First-principles data

Crystal; Case; Functional; Remark; Vertical IP [eV]; Adiabatic ionization potential [eV]
gaseous MgCp(iPr); name: (cyclopentadienyl)(isopropyl)magnesium; CCSD(T)//ωB97X-D3(BJ); not checked against measurements; 8.08; 7.33